First-principles data

PET-OMAD-S (machine-learned potential) run on MgZnO2 (P3m1), under uniaxial strain of +4.5% in the [0001] direction finished: strain energy per atom = 9.463 meV per atom, tension-positive uniaxial stress = 5.897 GPa
GFN1-xTB (tight binding) run on GeSiC2 (R3m), +3% biaxial strain parallel to (0001), zero out-of-plane strain finished: strain energy per atom = 27.70 meV per atom, average in-plane stress (σxx + σyy)/2 (tensile > 0) = 11.33 GPa
MEAM (force field) run on L11 PtCu (R-3m), biaxial ε∥ = +2%, (0001) plane finished: strain energy per atom = 9.794 meV per atom, average in-plane stress (σxx + σyy)/2 (tensile > 0) = 5.365 GPa
LDA run on GaBNAs (P-6m2), biaxial ε∥ = +0.5%, (0001) plane finished: strain energy per atom = 1.282 meV per atom, average in-plane stress (σxx + σyy)/2 (tensile > 0) = 2.731 GPa
PBE run on zinc-blende ZnS (F-43m), +0.75% uniaxial strain along [111] finished: strain energy per atom = 0.376 meV per atom, tension-positive uniaxial stress = 0.839 GPa
r2SCAN run on SrGaSnH (P3m1), under uniaxial strain of +1.5% in the [0001] direction finished: strain energy per atom = 0.753 meV per atom, tension-positive uniaxial stress = 0.794 GPa
PET-OMat-S (machine-learned potential) run on altaite (PbTe), biaxial ε∥ = +1%, (001) plane finished: strain energy per atom = 2.145 meV per atom, average in-plane stress (σxx + σyy)/2 (tensile > 0) = 0.945 GPa
Stillinger-Weber (force field) run on zincblende ZnSe (F-43m), biaxial ε∥ = +1.5%, (001) plane finished: strain energy per atom = 2.996 meV per atom, average in-plane stress (σxx + σyy)/2 (tensile > 0) = 1.426 GPa
PET-MAD-S 1.6 (machine-learned potential) run on Mg2SiO4 (Fd-3m), biaxial ε∥ = -0.8%, (001) plane finished: strain energy per atom = 1.408 meV per atom, average in-plane stress (σxx + σyy)/2 (tensile > 0) = -3.063 GPa
LDA run on half-Heusler LiAlSi, biaxial ε∥ = -2%, (110) plane finished: strain energy per atom = 7.186 meV per atom, average in-plane stress (σxx + σyy)/2 (tensile > 0) = -3.584 GPa
PBE run on AlBP2 (P3m1), under uniaxial strain of +3% in the [1-100] direction, other dimensions fixed finished: strain energy per atom = 8.173 meV per atom, tension-positive uniaxial stress = 5.295 GPa
CHGNet 0.3.0 (machine-learned potential) run on rutile SnO2 (P42/mnm), -2% biaxial strain in the (001) plane finished: strain energy per atom = 7.347 meV per atom, average in-plane stress (σxx + σyy)/2 (tensile > 0) = -4.729 GPa